Computed values

We ran r2SCAN+rVV10 on Ca2ZnN2(001) [I4/mmm] with a Ta(110) [Im-3m] overlayer, coincidence cell 3 (remark: this method failed a lab check: work of separation) and found that its work of separation per unit area is 2.28 J/m².